{"formula": "LaAs3O9", "sg": "C2221, No. 20", "case": "(011) surface plane", "xc": "r2SCAN", "remark": "perhaps lowered by a distortion", "surface energy γ [J m-2]": 0.55}
{"formula": "lead nickel sulfide (Pb15NiS32)", "sg": "I4, No. 79", "case": "(001) surface plane, NSP calculation", "xc": "r2SCAN", "remark": "may be polar", "surface energy γ [J m-2]": 0.32}
{"formula": "KTlCS3", "sg": "Cc", "case": "(11-1) surface", "xc": "r2SCAN+rVV10", "surface energy γ [J m-2]": 0.24}
{"formula": "Ni2Ga2Ge", "sg": "P-3m1", "case": "(02-21) surface, no spin", "xc": "r2SCAN", "surface energy γ [J m-2]": 1.10}
{"formula": "nickel copper zinc germanide (NiCu16ZnGe6)", "sg": "Pm, No. 6", "case": "(10-1) surface plane, NSP calculation", "xc": "r2SCAN", "surface energy γ [J m-2]": 1.10}
{"formula": "Sr2HfGeO6", "sg": "I4/m, No. 87", "case": "(121) surface plane", "xc": "r2SCAN", "surface energy γ [J m-2]": 1.37}
{"formula": "Fe-Ni-Ga compound FeNiGa6", "sg": "Pmn21, No. 31", "case": "(110) surface plane", "xc": "r2SCAN+rVV10", "surface energy γ [J m-2]": 1.20}
{"formula": "LuNi", "sg": "Cmcm", "case": "(010) surface, no spin", "xc": "r2SCAN", "surface energy γ [J m-2]": 1.13}
{"formula": "strontium tin telluride (SrSnTe2)", "sg": "P4/mmm, No. 123", "case": "(210) surface plane", "xc": "r2SCAN", "surface energy γ [J m-2]": 0.32}
{"formula": "COS", "sg": "R3m, No. 160", "case": "(02-21) surface plane", "xc": "r2SCAN+rVV10", "surface energy γ [J m-2]": 0.12}
{"formula": "Cu-Ag-Zn compound CuAg3Zn2", "sg": "C2/m, No. 12", "case": "(310) surface plane", "xc": "r2SCAN", "surface energy γ [J m-2]": 0.99}
{"formula": "Sc2V3C4", "sg": "I4/m", "case": "(130) surface", "xc": "r2SCAN", "surface energy γ [J m-2]": 1.86}
{"formula": "Y5Ge4Se14", "sg": "P1, No. 1", "case": "(1-12) surface plane", "xc": "r2SCAN+rVV10", "surface energy γ [J m-2]": 0.57}
{"formula": "K-Ag-In compound K2Ag3In", "sg": "Pmma, No. 51", "case": "(101) surface plane", "xc": "r2SCAN", "surface energy γ [J m-2]": 0.40}
{"formula": "Li3Ag2AuGa4Al2O12", "sg": "C2/m, No. 12", "case": "(201) surface plane", "xc": "r2SCAN", "surface energy γ [J m-2]": 1.08}
{"formula": "C15 NbCo2", "sg": "Fd-3m", "case": "(331) surface", "xc": "r2SCAN", "surface energy γ [J m-2]": 2.79}
{"formula": "Zr2AlGeSi2", "sg": "Amm2", "case": "(102) surface", "xc": "r2SCAN", "surface energy γ [J m-2]": 1.60}
{"formula": "dysprosium aluminum carbide (DyAl3C3)", "sg": "Pnma, No. 62", "case": "(001) surface plane", "xc": "r2SCAN+rVV10", "surface energy γ [J m-2]": 1.94}
{"formula": "niobium sulfide (Nb2S)", "sg": "P63/mmc, No. 194", "case": "(0001) surface plane", "xc": "r2SCAN+D4", "surface energy γ [J m-2]": 1.55}
{"formula": "yttrium aluminum nitride (Y2AlN3)", "sg": "Pnma, No. 62", "case": "(102) surface plane", "xc": "r2SCAN", "surface energy γ [J m-2]": 1.69}
{"formula": "Zn8Al8BiAs7S8", "sg": "Cm", "case": "(010) surface", "xc": "r2SCAN", "surface energy γ [J m-2]": 0.76}
{"formula": "lanthanum silver tantalum oxide (La11AgTa4O28)", "sg": "P2/m, No. 10", "case": "(001) surface plane", "xc": "r2SCAN", "surface energy γ [J m-2]": 0.97}
{"formula": "Bi3HfGeTa11O36", "sg": "P1", "case": "(20-1) surface", "xc": "r2SCAN", "surface energy γ [J m-2]": 0.95}
{"formula": "KGd(CO3)2", "sg": "Pmc21, No. 26", "case": "(100) surface plane", "xc": "r2SCAN", "surface energy γ [J m-2]": 0.59}